First-principles data

At the GGA-PBEsol level, nickel oxide [Cmce] (in the CuO lattice) shows a net magnetic moment μ of 0.66 μB/atom.

According to r²SCAN+D3(BJ), UO$_{2}$Br [Cmcm] (uniaxial [100] strain of +0.8%) has a net magnetic moment μ of 0.25 μB/atom.

According to SOGGA11-X, the silver manganese fluoride Ag$_{2}$MnF$_{6}$ [C2/m] has a net magnetic moment μ of 0.33 μB/atom.

According to HSE, americium dioxide [Fm-3m] has a net magnetic moment μ of 1.67 μB/atom.